Calculations on H on O's site in a stack of orthorhombic Hf0.5Zr0.5O2 between W(001) electrodes with 6.0 more O per nm² (1.2 Å from the outermost electrode layer at interface 1, site with 1 W + 2 Zr nearest neighbours, areal density 7.5×10¹³ cm⁻²) with LAK (remark: one site in one model; the defect moves or rebonds away from this site; includes another atom's leaving its site; includes a wider rearrangement of the stack; far spins add noise; not checked against measurements) yield a formation energy at the Fermi energy of the electrode, using H2 and O2 molecules as chemical potential references of 3.60 eV. Calculations on O_i in an m-HfO2(001) stack with TaC(001) electrodes on both sides (interface 2, 3.9 Å on the electrode side, density per area 7.5×10¹³ cm⁻²) with r²SCAN (remark: one site in one model; not checked against measurements) yield a formation energy with EF at the electrode Fermi level, relative to O2 molecules of 1.22 eV. Calculations on Mg on Hf's site in a stack of monoclinic HfO2(001) between Ti3AlC(001) electrodes (2.9 Å from the electrode's outer plane at interface 1, at a site bonded to 6 O, 7.5×10¹³ per cm²) with PBEsol (remark: one site in one model; not checked against measurements) yield a formation energy at the electrode's Fermi level (against hcp Mg and hcp Hf) of 0.41 eV. With r²SCAN, we obtain for the O site occupied by N in a stack of amorphous SiO2 between two TiN(001) contacts with an extra 1.7 O per nm² (in amorphous SiO2, 9.7 Å from the outermost electrode layer at interface 1, site with 2 Si nearest neighbours, areal density 8.6×10¹³ cm⁻²) (remark: one site in one model; a lone defect's would differ; not checked against measurements) a formation energy at the Fermi energy of the electrode, using N2 and O2 molecules as chemical potential references of 4.62 eV. Calculations on Al on Hf's site in a stack of orthorhombic Hf0.5Zr0.5O2 between TiN(111) electrodes (7.7 Å from the electrode's outer plane at interface 2, in the orthorhombic Hf0.5Zr0.5O2, at a site bonded to 7 O, 6.3×10¹³ per cm²) with LAK (remark: one site in one model; far spins add noise; not checked against measurements) yield a formation enthalpy at the electrode's Fermi energy, relative to fcc Al and hcp Hf metals of 1.60 eV. Calculations on the C-for-O substitutional defect in an m-HfO2(010) MIM capacitor (W(110) electrodes, excess O of 5.6 × 10¹⁴ atoms/cm²) (1.5 Å from the outermost electrode layer at interface 1, site with 2 Hf + 2 W nearest neighbours, areal density 9.4×10¹³ cm⁻²) with r²SCAN (remark: one site in one model; not checked against measurements) yield an energy to form the defect with electrons exchanged at the electrode Fermi level and atoms with graphite and free O2 molecules of 4.55 eV. Calculations on Si substituting for Al in amorphous Al2O3 sandwiched between Ru(0001) electrodes (2.4 Å from the outermost electrode layer at interface 1, site with 3 O + 2 Ru nearest neighbours, areal density 10.5×10¹³ cm⁻²) with LAK (remark: one site in one model; not checked against measurements) yield a formation energy at the electrode's Fermi level (against Si and fcc Al) of 1.25 eV. With LAK, we obtain for substitutional La on the Hf site in the TiN(001)/m-HfO2(010)/TiN(001) MIM stack, O-rich by 7.5 per nm² (interface 1, m-HfO2 side, 3.0 Å from the electrode's surface plane, site bonded to 7 O, 9.4×10¹³ /cm²) (remark: one site in one model; includes another atom's leaving its site; includes a wider rearrangement of the stack; not checked against measurements) a defect formation energy with EF fixed at the electrode's Fermi level and bulk dhcp La and hcp Hf as reservoirs of 2.03 eV.